| crystal | space group | functional | result |
|---|---|---|---|
| Ni1 Sn1 | No. 59 | HSE06 hybrid DFT | near-Fermi-level density of states (DOS, window half-width ≈ 0.2 eV) 0.275 states/eV per atom; average Fermi velocity 8.048 10⁵ m/s |
| Ru4 Sc3 V1 | No. 123 | DFT-LDA | near-Fermi-level density of states (DOS, window half-width ≈ 0.2 eV) 0.493 states/eV per atom |